Simulation summary

InGaZnO4 [P2/m], Co incorporated on the Ga sublattice (Co(Ga)), Ga and Zn ordered in rows, charge 0, spin 2, about Cs symmetry, nucleus: Ga with 5 O at 1.88 to 2.10 Å, 3.08 Å from the atom with the most spin | PBEsol on HSE06 geometries | C_Q(⁶⁹Ga) 4.85 MHz | N↑ − N↓ in the atom's Voronoi cell -0.002 electrons
CH5N binding to [Zn(H2O)6]²⁺ in water (giving [Zn(CH5N)(H2O)5]²⁺ + H2O), ligand, in any protonation state: methylamine | PBE0-D3(BJ)/SMD//B3LYP-D4 with 12 explicit outer waters (remark: the same calculation in ωB97M-V/SMD missed its lab check; the method's mean absolute error on like measurements is 2.2 log units) | log K for binding at 25 °C 4.1